Simulation summary

Crystal, Symmetry, Functional, Remark, Largest atomic moment [μB], Magnetisation [T], Size of the spin polarisation at Fermi level [%], Lead of parallel spins over the best other order [meV per magnetic atom]
Sm2FeGe4, Amm2, DFT (r2SCAN), 4f moments left out, 2.21, 0.00, 0.00, -63